Calculated properties

We ran r2SCAN on He bound to the Al vacancy in cubic IrAl in Pm-3m, #221 (8 Ir and 6 Al around the helium atom) (remark: not checked against measurements; the real crystal is probably full of vacancies, unlike this ideal one) and found that its binding energy of interstitial helium to the vacancy excluding ZPE (positive for attraction) is 4.27 eV and its E<sub>bind</sub>(He_i–vacancy) incl. ZPE (attraction positive) is 4.31 eV.